Computed values

[r2SCAN+rVV10] C9H14Br2O2 (space group P-1): m*_DOS (electrons) = 9.8 m₀, 300 K effective density of conduction-band states NC = 7.7e+20 cm^-3, ΔE to next CB = 0.05 eV, hole effective mass = 15 m₀, m*_DOS,h = 14 m₀, effective valence band density of states (300 K) = 1.3e+21 cm^-3
[r²SCAN] Ba2CuTeO6 (space group I4/mmm): m*_DOS (electrons) = 5.7 m₀, 300 K effective density of conduction-band states NC = 3.4e+20 cm^-3, energy offset of the next same-spin conduction band = 1.86 eV, hole effective mass = 1.6 m₀, m*_DOS,h = 1.7 m₀, effective valence band density of states (300 K) = 5.5e+19 cm^-3
[r2SCAN+U] Cr2O3 (space group Pbcn): m*_DOS (electrons) = 8.5 m₀, 300 K effective density of conduction-band states NC = 6.2e+20 cm^-3, energy offset of the next same-spin conduction band = 0.00 eV, hole effective mass = 10 m₀, m*_DOS,h = 14 m₀, effective valence band density of states (300 K) = 1.3e+21 cm^-3
[r2SCAN+U] Cr4O(PO4)2 (space group P2_1/c): m*_DOS (electrons) = 18 m₀, 300 K effective density of conduction-band states NC = 1.8e+21 cm^-3, energy offset of the next same-spin conduction band = 0.00 eV, hole effective mass = 44 m₀, m*_DOS,h = 14 m₀, effective valence band density of states (300 K) = 1.3e+21 cm^-3
[r2SCAN+rVV10] C6H8N10 (space group P2_1/c): m*_DOS (electrons) = 3.5 m₀, 300 K effective density of conduction-band states NC = 1.6e+20 cm^-3, ΔE to next CB = 0.00 eV, hole effective mass = 5.3 m₀, m*_DOS,h = 8.3 m₀, effective valence band density of states (300 K) = 6e+20 cm^-3
[r2SCAN+U+rVV10] K2WBr4Cl2 (space group C2/m): m*_DOS (electrons) = 4.1 m₀, 300 K effective density of conduction-band states NC = 2.1e+20 cm^-3, energy offset of the next same-spin conduction band = 0.99 eV, hole effective mass = 2.7 m₀, m*_DOS,h = 2.5 m₀, effective valence band density of states (300 K) = 9.7e+19 cm^-3
[r2SCAN+U] Y3Fe4CmO12 (space group Pm): m*_DOS (electrons) = 4.3 m₀, 300 K effective density of conduction-band states NC = 2.2e+20 cm^-3, energy offset of the next same-spin conduction band = 0.01 eV, energy separation to the opposite-spin conduction band minimum = 0.00 eV, hole effective mass = 6.7 m₀, m*_DOS,h = 4.9 m₀
[r2SCAN+rVV10] Cs4AuICl2 (space group I4/mmm): m*_DOS (electrons) = 6.2 m₀, 300 K effective density of conduction-band states NC = 3.9e+20 cm^-3, ΔE to next CB = 0.00 eV, hole effective mass = 1.1 m₀, m*_DOS,h = 1.7 m₀, effective valence band density of states (300 K) = 5.3e+19 cm^-3
[r²SCAN] MgSiP2 (space group Pna2_1): m*_DOS (electrons) = 1.8 m₀, 300 K effective density of conduction-band states NC = 6e+19 cm^-3, ΔE to next CB = 0.00 eV, hole effective mass = 0.65 m₀, m*_DOS,h = 0.85 m₀, effective valence band density of states (300 K) = 2e+19 cm^-3
[r²SCAN] TlAgBaF6 (space group P312): m*_DOS (electrons) = 0.75 m₀, 300 K effective density of conduction-band states NC = 1.6e+19 cm^-3, ΔE to next CB = 3.57 eV, m*_DOS,h = 37 m₀, effective valence band density of states (300 K) = 5.6e+21 cm^-3, energy spacing of the two uppermost valence bands = 0.00 eV
[r²SCAN] β-Yb2Si2O7: m*_DOS (electrons) = 37 m₀, 300 K effective density of conduction-band states NC = 5.7e+21 cm^-3, energy offset of the next same-spin conduction band = 0.00 eV, hole effective mass = 28 m₀, m*_DOS,h = 24 m₀, effective valence band density of states (300 K) = 2.9e+21 cm^-3
[r2SCAN+rVV10] Rb3Ho2ErTe6 (space group C2/m): m*_DOS (electrons) = 1.3 m₀, 300 K effective density of conduction-band states NC = 3.8e+19 cm^-3, ΔE to next CB = 0.24 eV, hole effective mass = 0.52 m₀, m*_DOS,h = 1.1 m₀, effective valence band density of states (300 K) = 2.7e+19 cm^-3
[r²SCAN] Ac2O2Te (space group I4/mmm): m*_DOS (electrons) = 0.48 m₀, 300 K effective density of conduction-band states NC = 8.5e+18 cm^-3, ΔE to next CB = 0.44 eV, hole effective mass = 0.63 m₀, m*_DOS,h = 4.1 m₀, effective valence band density of states (300 K) = 2.1e+20 cm^-3
[r²SCAN] pyrite-type CdS2: m*_DOS (electrons) = 2.4 m₀, 300 K effective density of conduction-band states NC = 9.2e+19 cm^-3, ΔE to next CB = 0.64 eV, hole effective mass = 0.58 m₀, m*_DOS,h = 1.5 m₀, effective valence band density of states (300 K) = 4.6e+19 cm^-3
[r2SCAN+rVV10] C13H9N5O2 (space group P-1): m*_DOS (electrons) = 4.9 m₀, 300 K effective density of conduction-band states NC = 2.8e+20 cm^-3, ΔE to next CB = 0.03 eV, hole effective mass = 3.9 m₀, m*_DOS,h = 7.6 m₀, effective valence band density of states (300 K) = 5.3e+20 cm^-3
[r2SCAN+rVV10] Rb2CeSb2O6 (space group C2/m): m*_DOS (electrons) = 45 m₀, 300 K effective density of conduction-band states NC = 7.6e+21 cm^-3, ΔE to next CB = 0.17 eV, hole effective mass = 2.3 m₀, m*_DOS,h = 4.7 m₀, effective valence band density of states (300 K) = 2.5e+20 cm^-3
[r²SCAN] K2Y4Cu4Se9 (space group C2/m): m*_DOS (electrons) = 1.2 m₀, 300 K effective density of conduction-band states NC = 3.2e+19 cm^-3, ΔE to next CB = 0.54 eV, hole effective mass = 0.79 m₀, m*_DOS,h = 1.0 m₀, effective valence band density of states (300 K) = 2.6e+19 cm^-3
[r²SCAN] CaCuO2 (space group Cmmm): m*_DOS (electrons) = 8.7 m₀, 300 K effective density of conduction-band states NC = 6.5e+20 cm^-3, energy offset of the next same-spin conduction band = 0.04 eV, hole effective mass = 1.2 m₀, m*_DOS,h = 4.5 m₀, effective valence band density of states (300 K) = 2.4e+20 cm^-3
[r2SCAN+rVV10] Bi2PoSe2 (space group R3m): m*_DOS (electrons) = 0.17 m₀, 300 K effective density of conduction-band states NC = 1.7e+18 cm^-3, ΔE to next CB = 0.87 eV, hole effective mass = 0.31 m₀, m*_DOS,h = 0.37 m₀, effective valence band density of states (300 K) = 5.7e+18 cm^-3
[r2SCAN+rVV10] HoErNCl3 (space group C2/m): m*_DOS (electrons) = 1.5 m₀, 300 K effective density of conduction-band states NC = 4.8e+19 cm^-3, ΔE to next CB = 1.46 eV, hole effective mass = 2.4 m₀, m*_DOS,h = 8.0 m₀, effective valence band density of states (300 K) = 5.7e+20 cm^-3
[r2SCAN+U] Li3Ni3O3F5 (space group Cm): m*_DOS (electrons) = 3.0 m₀, 300 K effective density of conduction-band states NC = 1.3e+20 cm^-3, energy offset of the next same-spin conduction band = 0.28 eV, energy separation to the opposite-spin conduction band minimum = 1.89 eV, hole effective mass = 2.5 m₀, m*_DOS,h = 2.1 m₀
[r2SCAN+rVV10] C9H9Br3 (space group P-1): m*_DOS (electrons) = 0.99 m₀, 300 K effective density of conduction-band states NC = 2.5e+19 cm^-3, ΔE to next CB = 0.03 eV, hole effective mass = 5.8 m₀, m*_DOS,h = 8.4 m₀, effective valence band density of states (300 K) = 6.1e+20 cm^-3
[r2SCAN+U] TlBa2Cr2F11 (space group I4/mmm): m*_DOS (electrons) = 7.8 m₀, 300 K effective density of conduction-band states NC = 5.5e+20 cm^-3, energy offset of the next same-spin conduction band = 0.03 eV, hole effective mass = 44 m₀, m*_DOS,h = 22 m₀, effective valence band density of states (300 K) = 2.6e+21 cm^-3
[r²SCAN] Sr4RuNbO8 (space group Cmmm): m*_DOS (electrons) = 5.9 m₀, 300 K effective density of conduction-band states NC = 3.6e+20 cm^-3, energy offset of the next same-spin conduction band = 1.34 eV, hole effective mass = 1.9 m₀, m*_DOS,h = 2.6 m₀, effective valence band density of states (300 K) = 1.1e+20 cm^-3